Computed values

Calculations on Si-site Cr in 4H-SiC (on the quasi-cubic site of Si, net spin 2 μB at charge 0 and 3 μB at charge -1) with DD-r2SCAN (remark: such values missed their lab check) yield a vertical luminescence energy for conduction-band electron capture, initial defect charge 0 of 0.59 eV, a vertical photoionisation energy for electron release from charge state -1 of 1.41 eV, a vertical PL energy, valence band hole captured by the defect at q = -1 of 2.09 eV and a vertical valence-band-to-defect transition energy, initial charge 0 of 2.91 eV.
With HSE06, we obtain for Sb at a substitutional site next to Au at a substitutional site in diamond cubic Si in #227 (net spin 2 μB at charge 0 and 1 μB at charge -1) (remark: the spin is unsure; such energies were too low in their lab check) a vertical luminescence energy for conduction-band electron capture, initial defect charge 0 of 0.22 eV, a vertical photoionisation energy for electron release from charge state -1 of 0.54 eV, a vertical PL energy, valence band hole captured by the defect at q = -1 of 0.60 eV and a vertical valence-band-to-defect transition energy, initial charge 0 of 0.92 eV.
With r2SCAN, we obtain for O-site S in baddeleyite-type HfO2 (on the O site with 3 Hf neighbours at a mean 2.08 Å, net spin 0 μB at charge +4 and 1 μB at charge +3, in a metastable form at charge +3) (remark: it has rearranged away from the named sites; the same atoms are lower as another defect; one charge is never the lowest (negative U); such energies were too low in their lab check) a vertical luminescence energy for conduction-band electron capture, initial defect charge +4 of 1.58 eV.
With HSE06, we obtain for Ag in an interstitial position in wurtzite GaN (net spin 1 μB at charge +2 and 0 μB at charge +1) (remark: such energies were too low in their lab check) a vertical luminescence energy for conduction-band electron capture, initial defect charge +2 of 2.47 eV and a vertical valence-band-to-defect transition energy, initial charge +2 of 0.75 eV.
Calculations on a vacancy of N next to a vacancy of Si in beta-Si3N4 in P63/m (on the N site with 3 Si neighbours at a mean 1.73 Å, net spin 3 μB at charge +2 and 2 μB at charge +1) with HISS (remark: the same atoms are lower as another defect; the spin is unsure; such values missed their lab check) yield a vertical luminescence energy for conduction-band electron capture, initial defect charge +2 of 4.76 eV, a vertical photoionisation energy for electron release from charge state +1 of 6.62 eV and a vertical valence-band-to-defect transition energy, initial charge +2 of 1.86 eV.
With r2SCAN, we obtain for Si-site Hg in quartz (SiO2) in #154 (net spin 1 μB at charge +1 and 0 μB at charge 0) (remark: it has rearranged away from the named sites; the same atoms are lower as another defect; such energies were too low in their lab check) a vertical luminescence energy for conduction-band electron capture, initial defect charge +1 of 5.68 eV and a vertical valence-band-to-defect transition energy, initial charge +1 of 0.93 eV.
Calculations on Co in an interstitial position in alpha-Al2O3 in #167 (net spin 2 μB at charge +3 and 3 μB at charge +2, in a metastable form at charge +3) with HISS (remark: a lower electronic state was found; such values missed their lab check) yield a vertical luminescence energy for conduction-band electron capture, initial defect charge +3 of 6.46 eV and a vertical valence-band-to-defect transition energy, initial charge +3 of 2.99 eV.